Calculations on ordered Na0.2Li0.8F (space group R-3m) with r2SCAN, harmonic yield a phonon cutoff frequency from r2SCAN of 629 cm⁻¹, a first phonon band gap edge ratio from r2SCAN (upper/lower, 1 when there is no gap) of 1 and a volumetric lattice heat capacity CV/V at 298 K from r2SCAN harmonic phonons of 3.92 MJ/(m³·K).